Formula; Space group; Case; Functional; Remark; H2O dissociation final-state energy E_FS (adjacent fragments, ML potential energies and geometries) [eV]
orthorhombic YHf4N6; No. 63; (130) slab; PET-MAD, on structures that it relaxed and DFT didn't; on (130), O next to Y, H to N; -1.62
tetragonal Fe6AlGe; No. 123; (112) slab; PET-MAD, on structures that it relaxed and DFT didn't; on (112), O next to Al and Fe, H to Fe; -1.71
h-yttrium indium oxide; -; (11-20) slab; PET-MAD, on structures that it relaxed and DFT didn't; on (11−20), O next to In, H to O; -1.73
spinel cadmium indate; -; (100) slab; PET-MAD, on structures that it relaxed and DFT didn't; on (100), O next to Cd and In, H to O; -1.39
Hf4N5; I4/m; (001) surface; PET-MAD, on structures that it relaxed and DFT didn't; on (001), O next to Hf, H to N; -1.40
rock-salt zirconium nitride; -; (100) slab; PET-MAD, on structures that it relaxed and DFT didn't; on (100), O next to Zr, H to N; -0.63
Nb3Co4B7; Cmcm; (113) surface; PET-MAD, on structures that it relaxed and DFT didn't; on (113), O next to Co and Nb, H to B, Co and Nb; -1.19
rhombohedral ZrTaC2; No. 166; (10-14) slab; PET-MAD, on structures that it relaxed and DFT didn't; on (10−14), O next to Zr, H to C; -1.21